tetragonal Tl2VBr5Cl (I4mm, tetragonal) was studied in r2SCAN+U+rVV10, where its average net Bader charge per Tl atom equals 0.75 e, its average net Bader charge per V atom equals 1.78 e, its average net Bader charge per Br atom equals -0.55 e and its average net Bader charge per Cl atom equals -0.56 e. Within r²SCAN, orthorhombic Sc6Pd5Au (Cmmm, orthorhombic) is found to have a Bader volume averaged over Sc sites of 10.9 Å³, a Bader volume averaged over Pd sites of 24.9 Å³ and a Bader volume averaged over Au sites of 27.4 Å³. Within r²SCAN, monoclinic Ba8AuGa2 (C2/m, monoclinic) is found to have a C46 of 0.7 GPa. tetragonal MgNb2Pd9 (P4/mmm, tetragonal) was studied in r²SCAN, where its C11 equals 271 GPa, its C12 equals 146 GPa, its C13 equals 141 GPa, its C33 equals 256 GPa, its C44 equals 103 GPa and its C66 equals 110 GPa.